{"formula": "rhodium copper telluride (RhCuTe4)", "sg": "P2/m, no. 10", "case": "under uniaxial strain of +1.6% in the [100] direction", "xc": "HSE", "DOS near EF (about ±0.2 eV) [states/eV per atom]": 0.213}